{"compound": "WSe2", "space_group": "P6_3/mmc, hexagonal", "system": "2H polytype, in shear on (0001) along [1-100], other stresses relaxed", "method": "r²SCAN+rVV10", "relative change in shear-plane spacing at 6.1% shear strain [%]": 0.8, "relative change in shear-plane spacing at 7% shear strain [%]": 1.0, "relative change in shear-plane spacing at 10.5% shear strain [%]": 1.1}